First-principles data

Eu in contact with Ge (110) was studied in r2SCAN with HSE06 band edges, where its ΦBn equals 0.75 eV and its ΦBp equals -0.09 eV. a-B0.8Sc0.2O1.5/4H-SiC was studied in r2SCAN with hybrid band edges (remark: a learned potential made the glass; this method failed a lab check: barrier for electrons), where its conduction-edge offset (B0.8Sc0.2O1.5 minus 4H-SiC) equals 2.862 eV.